Computed values

| Formula | Space group | System | Method | E_form [eV per atom] | experimental value |
|---|---|---|---|---|---|
| FeSbO2F2 | C2/c | - | r2SCAN+U | -2.08 | - |
| Mn2SeI2 | I-4m2 | - | r2SCAN | -0.86 | - |
| TlAlSiTe4 | P2 | - | HSEsol | -0.27 | - |
| SrMg2Br6 | C2/m | - | HSE06+D3 | -1.87 | - |
| Ag2P3 | C2/m | - | r2SCAN | -0.03 | - |
| Pd2ZrF8 | I422 | without spin polarization | r2SCAN | -2.50 | - |
| Pb2TiVO6 | I4mm | - | PBEsol | -2.15 | - |
| PdCl2 | Cccm | - | r2SCAN+rVV10 | -0.63 | PdCl2 (phase not stated): formation enthalpy = -189.9 kJ/mol (298 K) |
| CdI2-type SnSe2 | - | - | optB86b-vdW | -0.34 | formation enthalpy = -124.7 kJ/mol (298 K) |
| trigonal Se | - | - | PBE | 0.00 | Se (amorphous, vitreous): formation enthalpy = 5 kJ/mol (298 K) |
| trigonal Cs3Bi2Cl9 | P-3m1 | - | PBE | -1.54 | - |
| Bi2ZrS4 | R-3m | - | r2SCAN+rVV10 | -0.76 | - |
| KCaBi | P4/nmm | - | r2SCAN | -0.88 | - |
| LiCoGeO4 | Imma | without spin polarization | r2SCAN+U | -1.84 | - |
| LuZr2O5F | P3m1 | - | r2SCANh | -3.84 | - |
| Na2CuNiO4 | C2/m | - | r2SCAN+U | -1.27 | - |